First-principles data

[scalar-relativistic LDA] isolated neutral Sr–Bi atom pair, head-on approach along the lowest potential curve found, at the stated c.m. energy (remark: not checked against measurements): distance of closest approach at 300 eV = 0.993 angstrom, distance of closest approach at 1000 eV = 0.737 angstrom, distance of closest approach at 3000 eV = 0.533 angstrom
[scalar-relativistic Hartree-Fock] isolated neutral C–Pt atom pair, head-on approach along the lowest potential curve found, at the stated c.m. energy (remark: not checked against measurements): distance of closest approach at 300 eV = 0.653 angstrom, distance of closest approach at 1000 eV = 0.4485 angstrom, distance of closest approach at 3000 eV = 0.2987 angstrom
[scalar-relativistic MP2] an isolated pair of neutral O and Ar atoms, lowest electronic state found, head-on collision, by centre-of-mass energy (remark: not checked against measurements): distance of closest approach at 1000 eV = 0.3437 angstrom, distance of closest approach at 3000 eV = 0.2098 angstrom
[scalar-relativistic MP2] isolated neutral F–Sb atom pair, head-on approach along the lowest potential curve found, at the stated c.m. energy (remark: not checked against measurements): distance of closest approach at 1000 eV = 0.4858 angstrom, distance of closest approach at 3000 eV = 0.3173 angstrom
[scalar-relativistic PBE0] isolated neutral V–La atom pair, head-on approach along the lowest potential curve found, at the stated c.m. energy (remark: not checked against measurements): distance of closest approach at 1000 eV = 0.612 angstrom, distance of closest approach at 3000 eV = 0.438 angstrom
[scalar-relativistic r2SCAN] isolated neutral Zr–Cd atom pair, head-on approach along the lowest potential curve found, at the stated c.m. energy (remark: not checked against measurements): distance of closest approach at 300 eV = 0.928 angstrom, distance of closest approach at 1000 eV = 0.691 angstrom, distance of closest approach at 3000 eV = 0.4876 angstrom
[scalar-relativistic MP2] isolated neutral Na–Rb atom pair, head-on approach along the lowest potential curve found, at the stated c.m. energy (remark: not checked against measurements): distance of closest approach at 1000 eV = 0.4728 angstrom, distance of closest approach at 3000 eV = 0.3087 angstrom
[scalar-relativistic Hartree-Fock] isolated neutral Ge–Se atom pair, head-on approach along the lowest potential curve found, at the stated c.m. energy (remark: not checked against measurements): distance of closest approach at 1 eV = 1.720 angstrom, distance of closest approach at 3 eV = 1.654 angstrom, distance of closest approach at 10 eV = 1.508 angstrom, distance of closest approach at 30 eV = 1.304 angstrom, distance of closest approach at 100 eV = 1.035 angstrom, distance of closest approach at 300 eV = 0.810 angstrom
[scalar-relativistic PBE0] isolated neutral Ag–W atom pair, head-on approach along the lowest potential curve found, at the stated c.m. energy (remark: not checked against measurements; lacks spin-orbit coupling, which matters here): distance of closest approach at 1 eV = 2.063 angstrom, distance of closest approach at 3 eV = 1.935 angstrom, distance of closest approach at 10 eV = 1.715 angstrom, distance of closest approach at 30 eV = 1.473 angstrom, distance of closest approach at 100 eV = 1.198 angstrom
[scalar-relativistic PBE0] isolated neutral Sc–Ba atom pair, head-on approach along the lowest potential curve found, at the stated c.m. energy (remark: not checked against measurements): distance of closest approach at 1 eV = 2.297 angstrom, distance of closest approach at 3 eV = 2.068 angstrom, distance of closest approach at 10 eV = 1.772 angstrom, distance of closest approach at 30 eV = 1.481 angstrom, distance of closest approach at 100 eV = 1.152 angstrom, distance of closest approach at 300 eV = 0.874 angstrom
[scalar-relativistic Hartree-Fock] isolated neutral Na–Y atom pair, head-on approach along the lowest potential curve found, at the stated c.m. energy (remark: not checked against measurements): distance of closest approach at 1 eV = 2.493 angstrom, distance of closest approach at 3 eV = 2.056 angstrom, distance of closest approach at 10 eV = 1.638 angstrom, distance of closest approach at 30 eV = 1.306 angstrom, distance of closest approach at 100 eV = 0.955 angstrom, distance of closest approach at 300 eV = 0.701 angstrom
[scalar-relativistic r2SCAN] an isolated pair of neutral Re and Bi atoms, lowest electronic state found, head-on collision, by centre-of-mass energy (remark: not checked against measurements): distance of closest approach at 300 eV = 1.046 angstrom, distance of closest approach at 1000 eV = 0.793 angstrom, distance of closest approach at 3000 eV = 0.596 angstrom
[scalar-relativistic LDA] an isolated pair of neutral K and Fe atoms, lowest electronic state found, head-on collision, by centre-of-mass energy (remark: not checked against measurements): distance of closest approach at 1 eV = 1.755 angstrom, distance of closest approach at 3 eV = 1.591 angstrom, distance of closest approach at 10 eV = 1.374 angstrom, distance of closest approach at 30 eV = 1.157 angstrom, distance of closest approach at 100 eV = 0.897 angstrom, distance of closest approach at 300 eV = 0.690 angstrom
[scalar-relativistic r2SCAN] an isolated pair of neutral Tc and Rh atoms, lowest electronic state found, head-on collision, by centre-of-mass energy (remark: not checked against measurements; r2SCAN's free Tc atom has a configuration that isn't the lowest in CCSD(T)): distance of closest approach at 1 eV = 1.723 angstrom, distance of closest approach at 3 eV = 1.654 angstrom, distance of closest approach at 10 eV = 1.515 angstrom, distance of closest approach at 30 eV = 1.343 angstrom, distance of closest approach at 100 eV = 1.121 angstrom, distance of closest approach at 300 eV = 0.908 angstrom
[scalar-relativistic LDA] an isolated pair of neutral Ge and Sn atoms, lowest electronic state found, head-on collision, by centre-of-mass energy (remark: not checked against measurements): distance of closest approach at 1000 eV = 0.646 angstrom, distance of closest approach at 3000 eV = 0.462 angstrom
[scalar-relativistic PBE0] an isolated pair of neutral Na and Re atoms, lowest electronic state found, head-on collision, by centre-of-mass energy (remark: not checked against measurements): distance of closest approach at 300 eV = 0.745 angstrom, distance of closest approach at 1000 eV = 0.530 angstrom, distance of closest approach at 3000 eV = 0.3641 angstrom